DFT results

Ir [Fm-3m], free-standing 0.77 nm thick (100) film, 4 atomic layers, with 6.7 N atoms/nm² adsorbed in an ordered layer on the top face, 300 K, current along [011] by PBEsol + non-self-consistent spin-orbit coupling on rescaled r2SCAN geometries (remark: not checked against measurements) -> ballistic conductance per width 11.6 G₀/nm, ballistic conductance per cross-sectional area 1.17 ×10¹⁵ S/m², ratio to the bulk's ballistic conductance per area 0.603, ratio to the bulk's conductivity (at the same constant relaxation time) 0.353, ratio to the clean film's ballistic conductance (along the same crystal direction) 0.627
cubic Mo [Im-3m, no. 229], unsupported (110) film with a thickness of 0.67 nm, made, 3 layers of atoms, upper face decorated with ordered nitrogen adatoms (7.1 nm⁻²), J ∥ [1-1-1], T = 300 K by r2SCAN (remark: not checked against measurements) -> ballistic conductance per width 8.21 G₀/nm, ballistic conductance per cross-sectional area 0.951 ×10¹⁵ S/m², ratio to the bulk's ballistic conductance per area 0.790, ratio to the bulk's conductivity (at the same constant relaxation time) 0.523, ratio to the clean film's ballistic conductance (along the same crystal direction) 0.611
cubic AlNi [Pm-3m, no. 221], unsupported (110) film with a thickness of 3.04 nm, made, 15 layers of atoms, upper face decorated with ordered fluorine adatoms (8.6 nm⁻²), J ∥ [1-10], T = 300 K by PBEsol on rescaled r2SCAN geometries (remark: not checked against measurements) -> ballistic conductance per width 33.1 G₀/nm, ballistic conductance per cross-sectional area 0.845 ×10¹⁵ S/m², ratio to the bulk's ballistic conductance per area 0.820, ratio to the bulk's conductivity (at the same constant relaxation time) 0.686, ratio to the clean film's ballistic conductance (along the same crystal direction) 0.931
cubic Pt [Fm-3m, no. 225], unsupported (111) film with a thickness of 4.07 nm, made, 18-monolayer film, J ∥ [1-21], 300 K by r2SCAN on rescaled PBEsol geometries (remark: not checked against measurements) -> ballistic conductance per width 91.2 G₀/nm, ballistic conductance per cross-sectional area 1.72 ×10¹⁵ S/m², ratio to the bulk's ballistic conductance per area 0.837, ratio to the bulk's conductivity (at the same constant relaxation time) 0.732